Calculated properties

Formula	Symmetry	System	Functional	Remark	Surface energy γ [J/m^2]
tetragonal Ca2BiAs	P4/mmm, tetragonal	(110) facet, 12.5 Å film	WC	doubtful: it includes the strain energy of another functional's geometry	0.55
orthorhombic YWC2	Pnma, orthorhombic	(110) facet, 5.8 Å film	WC	doubtful: it includes the strain energy of another functional's geometry	2.61
monoclinic Y2Al3Si2	C2/m, monoclinic	(100) facet, 9.9 Å film	HISS	doubtful: it includes the strain energy of another functional's geometry	1.37
cubic MnRhTe	F-43m, cubic	(110) facet, 10.7 Å film	GGA-PBEsol	-	1.07